cesium silver chloride (CsAg2Cl3) (space group Immm, No. 71); HSE; calculated energy gap 3.05 eV
Zn2SeCl2 (space group P-3m1, No. 164), keeping the Zn2SCl2 lattice; PBEsol+D3; calculated energy gap 0.28 eV
B3 MgSe, +1.2% biaxial strain parallel to (001); HSE12; calculated energy gap 3.86 eV; vs measured: unstrained MgSe (zincblende, F-43m): band gap 4.0 eV
CaB2HfO6 (space group R-3c, No. 167), -3.6% (0001) biaxial strain, out-of-plane dimension fixed; HSE; calculated energy gap 7.03 eV
CdO (space group F-43m); HSE; calculated energy gap 0.99 eV; vs measured: CdO (Fm-3m): optical gap 2.1 eV (mostly optical values, may exceed electronic gap)
SrTa2S6 (space group P-31m); RS-DDH; calculated energy gap 2.11 eV
NbRh2Al3 intermetallic (space group P4/mmm, No. 123), +2% (001) biaxial strain, out-of-plane dimension fixed; GGA-PBEsol; calculated energy gap 0.00 eV
lanthanum hafnium nitride (La2HfN) (space group Immm, No. 71); rVV10; calculated energy gap 0.00 eV
3C-AlN; TM; calculated energy gap 3.28 eV; vs measured: band gap 5.4 eV (zincblende, 298 K)
CaGa2Al2 (space group P4/nmm); r²SCAN; calculated energy gap 0.00 eV
calcium zinc oxide (CaZn5O6) (space group C222, No. 21); RS-DDH+SOC; calculated energy gap 3.53 eV
Mo3Rh2Pt intermetallic (space group P4/mmm, No. 123); r2SCAN+SOC; calculated energy gap 0.00 eV
copper zinc chloride (Cu2ZnCl4) (space group P-42m, No. 111); HSE; calculated energy gap 3.08 eV
indium gallium phosphide (InGa3P4) (space group Pmm2, No. 25); HSE; calculated energy gap 2.17 eV
Ir2PtCuAl4 (space group C222); r2SCAN+SOC; calculated energy gap 0.00 eV
lutetium aluminum gallium nitride (Lu6AlGaN2) (space group Fm-3m, No. 225), keeping the Sc6AlGaN2 lattice; optB88-vdW; calculated energy gap 0.00 eV
zirconium telluride (ZrTe2) (space group Fd-3m, No. 227), keeping the TiTe2 lattice; GGA-PBEsol; calculated energy gap 0.00 eV
Mo2WRu3Ni6 intermetallic (space group C2/m, No. 12); HSE; calculated energy gap 0.00 eV
CoBr3 (space group C2/m), on the lattice of RhBr3; HSE; calculated energy gap 2.45 eV
lithium barium copper arsenide (LiBa2CuAs2) (space group P-6m2, No. 187), keeping the LiBa2CuSb2 lattice; HSE12s; calculated energy gap 0.76 eV
Al4C2SSe (space group I-4, No. 82), sheared by +5.4% between the [100] and [001] axes; HSE; calculated energy gap 2.13 eV
MgAlGaSnAs4 (space group I-4), at 4 GPa; HISS; calculated energy gap 2.26 eV
CdSn4SeTe4 (space group I4mm, No. 107); HSE; calculated energy gap 0.00 eV
fluorite-type PtAl2 (space group Fm-3m, No. 225), uniaxial [001] strain of -1.2%; OFR2; calculated energy gap 0.00 eV; vs measured: unstrained PtAl2 (Fm-3m): band gap 0 eV (a metal, no gap)